the IrPdSi2(010) surface (P21/m, #11) (5.3 Å slab) was studied in LDA (remark: doubtful: it includes the strain energy of another functional's geometry), where its surface energy σ equals 2.08 J/m2.
Within HSE06, the W3GaAl3Ge2(001) surface (C2, #5) (6.7 Å slab) (remark: doubtful: it includes the strain energy of another functional's geometry) is found to have a surface energy σ of 2.26 J/m2.
the Zr3Se(110) surface (I-4, #82) (7.8 Å slab) was studied in HSE06 (remark: doubtful: it includes the strain energy of another functional's geometry), where its surface energy σ equals 1.54 J/m2.
the SrSbS2I(110) surface (P21/m, #11) (8.4 Å slab) was studied in r²SCAN (remark: doubtful: the cells may differ in a second way, such as a distortion that only some of them made, so their differences needn't come from the stated change), where its surface energy σ equals 0.14 J/m2.
Within MEAM (force field), the (001) surface of CoPd2 (C2/m) (5.9 Å film) is found to have a surface energy σ of 1.66 J/m2.
the BeP2(001) surface (P41212, #92) (17.0 Å slab) was studied in PET-OMat-S (machine-learned potential), where its surface energy σ equals 0.73 J/m2.
the Ge2Si2C(100) surface (Imm2, #44) (5.4 Å slab) was studied in SevenNet-l3i5 (machine-learned potential), where its surface energy σ equals 0.77 J/m2.
the AuAgSb(110) surface (F-43m, #216) (4.5 Å slab) was studied in HSEsol (remark: doubtful: it includes the strain energy of another functional's geometry), where its surface energy σ equals 0.73 J/m2.
the Mg4HfAg5(101) surface (P4/mmm, #123) (12.5 Å slab) was studied in PBEsol, where its surface energy σ equals 1.30 J/m2.
Within PET-MAD-S 1.6 (machine-learned potential), the Sc3AuIn2(110) surface (P4/mmm, #123) (9.4 Å slab) is found to have a surface energy σ of 1.12 J/m2.
Within PBEsol, the RhSb(001) surface (Pnma, #62) (12.6 Å slab) is found to have a surface energy σ of 1.17 J/m2.
Within PBEsol, the Hf3Ti2C2N3(010) surface (Imm2, #44) (6.7 Å slab) is found to have a surface energy σ of 1.68 J/m2.
The (11-20) surface of HfTi3Bi2P2 (P3m1) (7.3 Å film) was studied in r²SCAN, where its surface energy σ equals 1.44 J/m2.
Within PET-MAD-S 1.6 (machine-learned potential), the Cd5HgO6(010) surface (C2/m, #12) (10.0 Å slab) is found to have a surface energy σ of 1.52 J/m2.
Within MACE-MPA-0+D3(BJ) (machine-learned potential), the (100) surface of MgCd2SSe2 (Cmc21) (18.9 Å film) is found to have a surface energy σ of 0.43 J/m2.
the Sn5Se5S(100) surface (C2/m, #12) (12.2 Å slab) was studied in r2SCAN-L (remark: doubtful: it includes the strain energy of another functional's geometry), where its surface energy σ equals 0.41 J/m2.
the ordered In0.5Al0.5P(110) surface (I-42d, #122) (8.0 Å slab) was studied in PET-MAD-S 1.6 (machine-learned potential), where its surface energy σ equals 0.85 J/m2.
the OsSbTe(010) surface (P21/c, #14) (9.8 Å slab) was studied in PET-OMat-S (machine-learned potential), where its surface energy σ equals 0.95 J/m2.
the IrNi3B2(100) surface (C2/m, #12) (11.3 Å slab) was studied in PBEsol, where its surface energy σ equals 2.27 J/m2.
the MoCr3Rh4(100) surface (I4/mmm, #139) (5.6 Å slab) was studied in SevenNet-l3i5 (machine-learned potential) (remark: not the ground state), where its surface energy σ equals 2.04 J/m2.
Within BEEF-vdW, the WGeAs(010) surface (C2/m, #12) (9.8 Å slab) (remark: doubtful: it includes the strain energy of another functional's geometry) is found to have a surface energy σ of 1.69 J/m2.
Within HSEsol, the LiMgBN2(100) surface (I-4m2, #119) (7.6 Å slab) (remark: doubtful: it includes the strain energy of another functional's geometry) is found to have a surface energy σ of 0.76 J/m2.
the MgCu2(10-10) surface (P63/mmc, #194) (12.8 Å slab) was studied in PET-OMat-S (machine-learned potential), where its surface energy σ equals 1.19 J/m2.
Within PBEsol+D3, the (11-20) surface of CsAuF6 (R-3m) (16.1 Å film) is found to have a surface energy σ of 0.23 J/m2.
the BaPt4In6(001) surface (I-42m, #121) (10.0 Å slab) was studied in HISS (remark: doubtful: it includes the strain energy of another functional's geometry), where its surface energy σ equals 1.19 J/m2.
Within ADP (force field), the Zr2Nb(100) surface (P4/nmm, #129) (8.3 Å slab) is found to have a surface energy σ of 1.33 J/m2.
the Ba2MgAu(11-20) surface (R3m, #160) (19.0 Å slab) was studied in r2SCAN+SOC (remark: doubtful: it includes the strain energy of another functional's geometry), where its surface energy σ equals 0.46 J/m2.
The (100) surface of Y2InSn2 (P4/mbm) (7.7 Å film) was studied in PET-OMat-S (machine-learned potential), where its surface energy σ equals 0.69 J/m2.
Within WC, the (100) surface of CoMnS3 (P21/m) (11.3 Å film) (remark: doubtful: it includes the strain energy of another functional's geometry) is found to have a surface energy σ of 0.86 J/m2.
the MgNiP(100) surface (P4/nmm, #129) (11.3 Å slab) was studied in SCAN+rVV10 (remark: doubtful: it includes the strain energy of another functional's geometry), where its surface energy σ equals 1.33 J/m2.
The (110) surface of Mg4AgIn5 (P4/mmm) (4.5 Å film) was studied in r2SCAN+SOC (remark: doubtful: it includes the strain energy of another functional's geometry), where its surface energy σ equals 0.65 J/m2.
Within PET-MAD-S 1.6 (machine-learned potential), the AcGaF6(11-20) surface (R-3m, #166) (10.7 Å slab) is found to have a surface energy σ of 0.44 J/m2.